| Compound | Symmetry | System | Theory | Remark | Result |
|---|---|---|---|---|---|
| monoclinic HfO2 | - | Tc on Hf's site, net spin 1 μB at charge -4 and 0 μB at charge -5 | HSE | one charge is never the lowest (negative U) | mass-weighted atomic displacement between the relaxed -4 and -5 charge states 2.40 amu^½ Å; max. atomic displacement, -4/-5 0.13 Å |
| diamond cubic Si | Fd-3m | interstitial Fe next to interstitial H, net spin 2 μB at charge +1 and 3 μB at charge 0, in a metastable form at charge +1 | DD-r2SCAN | - | mass-weighted atomic displacement between the relaxed +1 and 0 charge states 1.13 amu^½ Å; max. atomic displacement, +1/0 0.12 Å |